First-principles data

compound & system & theory & remark & result \\
\hline
amorphous SiO2 with 4.1 OH per nm² & bis(ethylcyclopentadienyl)ruthenium adsorbed on a full inhibitor layer of bis(dimethylamino)dimethylsilane (bound by SiMe2(NMe2)2 + H* → SiC4H12N* + C2H7N; 2.1 per nm²), less one molecule per cell,, 1.45 nm² cell & transition-state theory on HSE06-D3(BJ)//r2SCAN+rVV10 & not checked against measurements; one patch of a glass that a learned potential made; the reference layer relaxed to a lower form; the slab has a lower form; with estimated vibrations & molecular desorption activation energy from the local Arrhenius slope at 250 °C 0.93 eV; log10 of the molecular desorption rate constant in s⁻¹ at 150 °C 7.2; log10 of the molecular desorption rate constant in s⁻¹ at 250 °C 9.3; log10 of the molecular desorption rate constant in s⁻¹ at 350 °C 10.7 \\
amorphous WO$_{3}$ with an OH density of 4.1 nm⁻², as a model of native W oxide & aniline adsorbed, simulation cell cross-section 1.46 nm² & transition-state theory on ωB97M-V//r2SCAN+rVV10 & not checked against measurements; one patch of a glass that a learned potential made & molecular desorption activation energy from the local Arrhenius slope at 250 °C 0.97 eV; log10 of the molecular desorption rate constant in s⁻¹ at 150 °C 6.1; log10 of the molecular desorption rate constant in s⁻¹ at 250 °C 8.4; log10 of the molecular desorption rate constant in s⁻¹ at 350 °C 9.8; log10 of the molecular desorption rate constant in s⁻¹ at 450 °C 10.9 \\
β-Si3N4(0001) with 6.0 OH and 6.0 NH per nm² & bis(tert-butylimido)bis(dimethylamido)molybdenum adsorbed, 1.50 nm² cell & transition-state theory on rev-vdW-DF2//r2SCAN+rVV10 & not checked against measurements; the slab has a lower form & molecular desorption activation energy from the local Arrhenius slope at 250 °C 0.90 eV; log10 of the molecular desorption rate constant in s⁻¹ at 150 °C 9.5; log10 of the molecular desorption rate constant in s⁻¹ at 250 °C 11.6; log10 of the molecular desorption rate constant in s⁻¹ at 350 °C 13.0 \\
amorphous TiO$_{2}$ with 4.1 OH/nm² & MoO2Cl2 adsorbed on a full inhibitor layer of 3-hexyne (bound by hexyne + H* → C6H11*; 2.7 per nm²), less one molecule per cell,, simulation cell cross-section 1.46 nm² & transition-state theory on HSE06-D3(BJ)//r2SCAN+rVV10 & not checked against measurements; one patch of a glass that a learned potential made; with estimated vibrations & molecular desorption activation energy from the local Arrhenius slope at 400 °C 1.02 eV; log10 of the molecular desorption rate constant in s⁻¹ at 250 °C 7.7; log10 of the molecular desorption rate constant in s⁻¹ at 400 °C 9.9; log10 of the molecular desorption rate constant in s⁻¹ at 550 °C 11.3 \\
clean (110) facet of W & pentanenitrile adsorbed, simulation cell cross-section 1.13 nm² & transition-state theory on r2SCAN+rVV10 & - & molecular desorption activation energy from the local Arrhenius slope at 250 °C 4.12 eV; log10 A (s⁻¹), molecular desorption, 250 °C 19.0; log10 of the molecular desorption rate constant in s⁻¹ at 150 °C -30.2; log10 of the molecular desorption rate constant in s⁻¹ at 250 °C -20.7; log10 of the molecular desorption rate constant in s⁻¹ at 350 °C -14.4; log10 of the molecular desorption rate constant in s⁻¹ at 450 °C -9.8 \\
amorphous HfO2 with 6.7 OH per nm² & (cyclopentadienyl)tris(dimethylamido)hafnium adsorbed on a full inhibitor layer of trichloro(propyl)silane (bound by Si(nPr)Cl3 + H* → SiC3H7Cl2* + HCl; 2.5 per nm²), less one molecule per cell,, 1.19 nm² cell & transition-state theory on rev-vdW-DF2//r2SCAN+rVV10 & not checked against measurements; one patch of a glass that a learned potential made; with estimated vibrations & molecular desorption activation energy from the local Arrhenius slope at 250 °C 0.86 eV; log10 of the molecular desorption rate constant in s⁻¹ at 150 °C 8.9; log10 of the molecular desorption rate constant in s⁻¹ at 250 °C 10.9; log10 of the molecular desorption rate constant in s⁻¹ at 350 °C 12.2 \\
amorphous Al$_{2}$O$_{3}$ with 7.2 OH/nm² & MoCl5 adsorbed on a full inhibitor layer of butyl(dimethylamino)dimethylsilane (bound by SiMe2(nBu)(NMe2) + H* → SiC6H15* + C2H7N; 2.7 per nm²), simulation cell cross-section 1.11 nm² & transition-state theory on optB88-vdW//r2SCAN+rVV10 & not checked against measurements; one patch of a glass that a learned potential made; the slab has a lower form; with estimated vibrations & molecular desorption activation energy from the local Arrhenius slope at 400 °C 0.68 eV; log10 of the molecular desorption rate constant in s⁻¹ at 250 °C 9.9; log10 of the molecular desorption rate constant in s⁻¹ at 400 °C 11.4; log10 of the molecular desorption rate constant in s⁻¹ at 550 °C 12.3 \\
bare Ru(0001) & TiCl4 adsorbed on a full inhibitor layer of (dimethylamino)trimethylsilane (bound by SiMe3(NMe2) → SiC5H14N* + ½ H2; 1.9 per nm²), less one molecule per cell,, 1.57 nm² cell & transition-state theory on r2SCAN+rVV10 & not checked against measurements; with estimated vibrations & molecular desorption activation energy from the local Arrhenius slope at 250 °C 3.64 eV; log10 A (s⁻¹), molecular desorption, 250 °C 17.5; log10 of the molecular desorption rate constant in s⁻¹ at 150 °C -25.8; log10 of the molecular desorption rate constant in s⁻¹ at 250 °C -17.5; log10 of the molecular desorption rate constant in s⁻¹ at 350 °C -11.9 \\